1. monoclinic Pb3Te2Br2 (C2/m, monoclinic): MS1 E_f -0.60 eV atom⁻¹
2. orthorhombic Tl2Cu3Se4 (Fmmm, orthorhombic): MACE-MPA-0 (machine-learned potential) (remark: doubtful: it relaxed to a cell whose proportions differ from the given one's by over 8%) E_f -0.15 eV atom⁻¹